Computed values

Compound, Symmetry, Theory, Remark, Heat of formation [eV atom⁻¹], observed
PdGa6, P4/mmm, SevenNet-l3i5 (machine-learned potential), doubtful: it relaxed to a cell whose proportions differ from the given one's by over 8%, -0.14, -
trigonal TaMo₃S₇Te, "P3m1, #156", r2SCAN+D3(BJ), -, -0.98, -
rhombohedral ordered CoSbSe₀.₂₅S₀.₇₅, "R3, #146", rSCAN, doubtful: it includes the strain energy of another functional's geometry, -0.35, -
tetragonal PdNi₂Sn, "P4/mmm, #123", AM05, doubtful: it includes the strain energy of another functional's geometry, -0.24, -
rhombohedral Ge₃Si₄, "R3̄m, #166", DFT (PBEsol), -, 0.30, -
rhombohedral B₃Al₅As₃Sb₅, "R3m, #160", vdW-DF2, -, 0.01, -
orthorhombic TiMoGe₂Si₂, "F222, #22", hybrid DFT (HSE06), -, -0.36, -
PdAg2Zn2, R-3m, PET-OMat-S (machine-learned potential), -, -0.22, -
tetragonal Sc₂NiIn₈, "P4/mmm, #123", MACE-MPA-0 (machine-learned potential), -, -0.26, -
Fe2PdPt6, C2/m, DFT (r2SCAN), -, -0.23, -
rhombohedral ordered CoAsTe₀.₇₅Se₀.₂₅, "R3, #146", DFT (PBEsol), -, -0.33, -
Cr4ZnGa, P4/nmm, r2SCAN+rVV10, not the ground state; doubtful: it includes the strain energy of another functional's geometry, 0.10, -
monoclinic ordered Bi₄Te₀.₅Se₁.₅P, "Pm, #6", mBEEF, doubtful: it includes the strain energy of another functional's geometry, 0.00, -
kesterite Cu2ZnSnSe4, I-4, DFT (r2SCAN), -, -0.48, "formation enthalpy -391.91 kJ/mol (298 K, calorimetry from elements)"
rhombohedral Sr₈Ir₄CoPt₃, "R3m, #160", DFT (PBEsol), -, -0.32, -
monoclinic MgVI₄, "P2/m, #10", r2SCAN+D3(BJ), -, -1.27, -
Zn5CuSiO8, Immm, SevenNet-0 (machine-learned potential), -, -1.48, -
Ca2GeTe4, P21/m, r2SCAN+SOC, doubtful: it includes the strain energy of another functional's geometry, -0.98, -
tetragonal KRbLiHgF₆, "P4/nmm, #129", SevenNet-0 (machine-learned potential), -, -2.18, -
rhombohedral Sb₂B₂N₃P, "R3m, #160", MS-B86bl, doubtful: it includes the strain energy of another functional's geometry, 0.23, -
tetragonal ZrCo₂Si₃, "I4/mmm, #139", DFT (PBEsol), -, -0.76, -
tetragonal Rb₂CaCl₂Br₂, "I4/mmm, #139", DFT (PBEsol), -, -2.13, -
Li8TeSe3O16, P2, DFT-LDA, -, -1.65, -
tetragonal ZnIn₂SnAs₄, "I4̄2m, #121", DFT (r2SCAN), -, -0.33, -
In3BN3Sb, P3m1, SCAN+rVV10, -, 0.12, -
cubic YVO₃, "Pm3̄m, #221", DFT (r2SCAN), doubtful, -3.04, -
tetragonal TaRuCo₂, "I4/mmm, #139", PET-OMat-S (machine-learned potential), -, -0.15, -
tetragonal Nb₃MoC₄, "I4/mmm, #139", MS1, -, -0.32, -
NpCo2Ge2, I4/mmm, DFT-LDA, -, -0.22, -
Cs2LiMnCl6, Fm-3m, optPBE-vdW, -, -1.83, -
rhombohedral Au₂InSn, "R3̄m, #166", DFT (PBEsol), -, -0.14, -
tetragonal La₂Pt₅Si₂, "P4/mmm, #123", SevenNet-0 (machine-learned potential), -, -1.02, -